First-principles data

Nb diffusion along the Σ3(111)[1-10] symmetric tilt GB in bcc Mo | DFT (PBEsol) (remark: the same calculation in r2SCAN missed its lab check) | segregation energy from the energetically most favorable site in bulk molybdenum (negative if exothermic): -0.02 eV
Al diffusion along the coincidence-site-lattice interface between Mo(110) and Ta-terminated WC-structured TaN(0001), matched at 15:14 surface cells, rotated by 0.4°, TaN strained by 1.4% and -0.7% | DFT (r2SCAN) (remark: this method missed its lab check; an idealized interface) | segregation energy from the energetically most favorable site in bulk molybdenum (negative if exothermic): -0.19 eV
H diffusion along the coincidence interface of Mo(001) with TiN(001), matched at 8:9 surface cells, rotated by 45°, TiN strained by -0.7% and -0.7% | DFT (PBEsol) (remark: the same calculation in r2SCAN missed its lab check; an idealized interface) | segregation energy from the energetically most favorable site in bulk molybdenum (negative if exothermic): -0.83 eV